Computed values

scandium gallium phosphide Sc₂GaP in Cmcm | DFT (PBEsol) | formation energy from the elements -1.10 eV/atom
Cs2CdZrO4 in I-4 | MACE-MPA-0 (machine-learned potential) | formation energy from the elements -2.15 eV/atom
ordered MoS₀.₇₅Se₀.₂₅Te in P3m1 | DFT-LDA (remark: doubtful: it includes the strain energy of another functional's geometry) | formation energy from the elements -0.59 eV/atom
indium bismuth sulfide In₂BiS in R3̄m | HSE06 hybrid DFT (remark: doubtful: it relaxed to a cell whose proportions differ from the given one's by over 8%) | formation energy from the elements -0.13 eV/atom
VPdGa2 in P4/mmm | HSE06 hybrid DFT | formation energy from the elements -0.50 eV/atom
KAgSnCl6 in P312 | HSE06 hybrid DFT | formation energy from the elements -1.21 eV/atom
cesium indium telluride CsInTe₂ in C2 | PET-OMAD-S (machine-learned potential) | formation energy from the elements -0.66 eV/atom
Y-Ag-Sn compound Y₂AgSn in Fm3̄m | DFT (PBEsol) | formation energy from the elements -0.59 eV/atom
barium aluminum niobium oxide Ba₂AlNbO₆ in Fm3̄m | optPBE-vdW | formation energy from the elements -3.24 eV/atom
KGaSe2 in I-42d | DFT-LDA | formation energy from the elements -0.96 eV/atom
strontium aluminum oxide SrAl₂O₄ in P2₁/m | r2SCAN+rVV10 | formation energy from the elements -3.33 eV/atom [expt.: SrAl2O4 (α, P21): formation enthalpy -2338.9 kJ/mol (298 K)]
barium nickel phosphide BaNi₂P₄ in Immm | AM05 | formation energy from the elements -0.73 eV/atom